{"compound": "Fe₆GaGe", "space_group": "P4/mmm, No. 123", "system": "biaxially strained by +3% in the (001) plane", "method": "WC", "density of states within about 0.2 eV of the Fermi level [states/eV per atom]": 0.529, "spin polarisation near the Fermi level [%]": -62.93, "largest spin moment on one atom [μB]": 2.432, "energy relative to the unstrained cell [meV/atom]": 9.299, "mean in-plane stress, positive in tension [GPa]": 3.504}